DFT results

Q: What does DFT (PBEsol) give for anatase (TiO2) (under 3 GPa pressure)?
A: The change in volume is -1.627 %.

Q: What does DFT (PBE) give for cubic MnCsF3 (#221) (remark: not the ground state)?
A: The volume is 16.9 Å³ per atom.